Calculated properties

When the reaction MoF5(NH2)(g) + e⁻ → MoF5⁻(g) + NH2(g) is calculated with B2GP-PLYP-D3(BJ)//ωB97X-D3(BJ) (remark: not checked against measurements), the 0 K thermochemical threshold energy is -0.92 eV.
When the gas-phase dissociative electron attachment e⁻ + MoCpMe(CO) → MoCp(CO)⁻ + CH3 is calculated with B2GP-PLYP-D3(BJ)//ωB97X-D3(BJ) (remark: not checked against measurements; a ground state's spin is unsure), the 0 K thermochemical threshold energy is 1.67 eV.
We ran PBE0-D3(BJ)//ωB97X-D3(BJ) on the process CuClBr(g) + e⁻ → CuBr(g) + Cl⁺(g) + 2e⁻ (remark: not checked against measurements; the double hybrid and the other functionals disagree) and found that its 0 K thermochemical threshold energy is 15.73 eV.
When the gas-phase dissociative ionization e⁻ + InCl3(OMe2) → InCl3⁺ + Me2O + 2 e⁻ is calculated with ωB97M-V//ωB97X-D3(BJ) (remark: not checked against measurements), the 0 K thermochemical threshold energy is 12.06 eV.
When the gas-phase dissociative ionization e⁻ + YCl2(NEtMe) → YCl2⁺ + NEtMe + 2 e⁻ is calculated with r2SCAN-D4//ωB97X-D3(BJ) (remark: not checked against measurements), the 0 K thermochemical threshold energy is 10.13 eV.
When the gas-phase ion-pair formation e⁻ + IrCp(NMe3) → Ir(NMe3)⁺ (rearranged) + Cp⁻ + e⁻ is calculated with B2GP-PLYP-D3(BJ)//ωB97X-D3(BJ) (remark: not checked against measurements), the 0 K thermochemical threshold energy is 7.67 eV.
We ran ωB97M-V//ωB97X-D3(BJ) on the gas-phase dissociative electron attachment e⁻ + nBuOH → nBu + OH⁻ (parent molecule: 1-butanol) (remark: not checked against measurements) and found that its 0 K thermochemical threshold energy is 2.27 eV.
When the gas-phase ion-pair formation e⁻ + SnCl2(OMe) → SnCl2⁻ + OCH3⁺ (rearranged) + e⁻ is calculated with ωB97M-V//ωB97X-D3(BJ) (remark: not checked against measurements), the 0 K thermochemical threshold energy is 6.84 eV.
We ran CCSD(T)//ωB97X-D3(BJ) on the process AlCl2(AsH3)(g) + e⁻ → AlCl(AsH3)(g) + Cl⁺(g) + 2e⁻ (remark: not checked against measurements) and found that its 0 K thermochemical threshold energy is 16.20 eV.
When the gas-phase dissociative ionization e⁻ + AlF3(CO) → AlF2(CO)⁺ + F + 2 e⁻ is calculated with PBE0-D3(BJ)//ωB97X-D3(BJ) (remark: not checked against measurements), the 0 K thermochemical threshold energy is 14.10 eV.
We ran PBE0-D3(BJ)//ωB97X-D3(BJ) on the gas-phase ion-pair formation e⁻ + Rh(Me-amd)(CO)2 → Rh(CO)2⁺ + Me-amd⁻ + e⁻ (Me-amd: N,N'-dimethylacetamidinato) (remark: not checked against measurements; a ground state's spin is unsure) and found that its 0 K thermochemical threshold energy is 10.02 eV.
We ran r2SCAN-D4//ωB97X-D3(BJ) on the gas-phase ion-pair formation e⁻ + RuF4 → RuF3⁺ + F⁻ + e⁻ (remark: not checked against measurements; a ground state's spin is unsure) and found that its 0 K thermochemical threshold energy is 11.02 eV.
When the dissociative attachment process e + GeCl2(NH2) → Cl + GeCl(NH2)⁻ in the gas phase is calculated with PBE0-D3(BJ)//ωB97X-D3(BJ) (remark: not checked against measurements), the 0 K thermochemical threshold energy is 1.48 eV.
We ran B2GP-PLYP-D3(BJ)//ωB97X-D3(BJ) on the loss of I⁻ from SiFI3 on gas-phase electron attachment to leave neutral SiFI2 (remark: not checked against measurements) and found that its 0 K thermochemical threshold energy is 0.06 eV.
We ran ωB97M-V//ωB97X-D3(BJ) on the dissociative attachment process e + TaF5(C2H4) → F + TaF4(C2H4)⁻ in the gas phase (remark: not checked against measurements) and found that its 0 K thermochemical threshold energy is 3.03 eV.
When the dissociative attachment process e + RuOI2 → O + RuI2⁻ in the gas phase is calculated with CCSD(T)//ωB97X-D3(BJ) (remark: not checked against measurements; some of this molecule's thresholds have a large triples correction; a ground state's spin is unsure), the 0 K thermochemical threshold energy is 1.67 eV.
When the gas-phase dissociative electron attachment e⁻ + InMe2Cl → InMeCl⁻ + CH3 is calculated with B2GP-PLYP-D3(BJ)//ωB97X-D3(BJ) (remark: not checked against measurements), the 0 K thermochemical threshold energy is 0.49 eV.
When the gas-phase dissociative ionization e⁻ + RuCp2 → RuCp⁺ + Cp + 2 e⁻ is calculated with ωB97M-V//ωB97X-D3(BJ) (remark: not checked against measurements), the 0 K thermochemical threshold energy is 11.59 eV.
We ran r2SCAN-D4//ωB97X-D3(BJ) on the dissociative (e,2e) ionization of gas-phase Mo(C2H4) to Mo⁺ and neutral C2H4 (remark: not checked against measurements) and found that its 0 K thermochemical threshold energy is 8.36 eV.
We ran ωB97M-V//ωB97X-D3(BJ) on the gas-phase ion-pair formation e⁻ + Mo(O)MeCl → Mo(O)Me⁺ + Cl⁻ + e⁻ (remark: not checked against measurements) and found that its 0 K thermochemical threshold energy is 8.60 eV.
We ran PBE0-D3(BJ)//ωB97X-D3(BJ) on the gas-phase dissociative ionization e⁻ + AlMe2(OPh) → AlMe2 + OPh⁺ + 2 e⁻ (remark: not checked against measurements) and found that its 0 K thermochemical threshold energy is 12.85 eV.
When the gas-phase dissociative electron attachment e⁻ + AsH(tBu) → As(tBu) + H⁻ is calculated with PBE0-D3(BJ)//ωB97X-D3(BJ) (remark: not checked against measurements), the 0 K thermochemical threshold energy is 2.27 eV.
When the gas-phase dissociative ionization e⁻ + Ga(NHMe)3 → Ga(NHMe)2⁺ + NHMe + 2 e⁻ is calculated with ωB97M-V//ωB97X-D3(BJ) (remark: not checked against measurements), the 0 K thermochemical threshold energy is 9.81 eV.
We ran r2SCAN-D4//ωB97X-D3(BJ) on the gas-phase dissociative electron attachment e⁻ + GeH3(NHMe) → GeH2(NHMe)⁻ + H (remark: not checked against measurements) and found that its 0 K thermochemical threshold energy is 1.86 eV.